DFT results

Formula; Space group; Case; experiment; Method; Remark; Result
Sr2Ga3Al; P-6m2; -; -; r²SCAN; -; E_f -0.5 eV per atom
chalcopyrite MgGeSb2; -; -; -; r²SCAN; -; E_f -0.1 eV per atom
Y3PdAg2; P4/mmm; -; -; HSE; -; computed band gap Eg 0.0 eV
fluorite-type SrCl2; -; biaxially strained by +2.4% in the (111) plane; -; r²SCAN; -; "elastic strain energy 3.915 meV per atom; avg. in-plane stress (+ = tension) 1.021 GPa"
hexagonal MgYCu2; P6_3/mmc, no. 194; -; -; AM05; -; density of states within about 0.2 eV of the Fermi energy 0.760 states/eV per atom
tetragonal Rb2CdF2I2; I4/mmm, no. 139; biaxially strained by -1.5% in the (001) plane; -; GGA-PBEsol; -; "wavenumber of the lowest-lying optical phonon at the Brillouin zone centre (negative if imaginary) 37.31 cm⁻¹; ⟨ε∞⟩ 3.470; directionally averaged long-wavelength refractive index 1.863; signed birefringence (nε − nω) 0.154"
orthorhombic HfYB4; Pmmm, no. 47; -; -; r²SCAN; -; E_f -0.8 eV per atom
ScInN2; R-3m; -; -; revTPSS; -; atomic volume 12 Å³/atom
cubic TiAuIn; F-43m, no. 216; -; -; PET-OMAD-S (machine-learned potential); -; bulk modulus 121 GPa
TaPtGa; F-43m; -; -; HLE17; -; electron effective mass 0.10 m₀
rhombohedral Li3MoO3F3; R3, no. 146; biaxially strained by -1% in the (0001) plane; -; GGA-PBEsol; without LO-TO splitting; highest-frequency Γ mode without LO–TO splitting 922 cm⁻¹
trigonal LaY2NC2; P-3m1, no. 164; (0001) biaxial strain, ε∥ = +2%, ε⊥ = 0; -; PET-OMAD-S (machine-learned potential); -; "elastic strain energy 11.88 meV per atom; avg. in-plane stress (+ = tension) 5.480 GPa"
trigonal LiCaZnF6; P312, no. 149; -; -; GGA-PBEsol; without LO-TO splitting; highest-frequency Γ mode without LO–TO splitting 453 cm⁻¹
orthorhombic Sb2Se3; -; -; band gap 1.2 eV (orthorhombic); GW (G0W0@HSE06); -; computed band gap Eg 1.5 eV
tetragonal AcAgOSe; P4/nmm, no. 129; biaxially strained by +1.5% in the (110) plane; -; HLE17; -; computed band gap Eg 1.9 eV
trigonal LaLi2InO4; P-3m1, no. 164; -; -; r²SCAN; -; E_f -2.3 eV per atom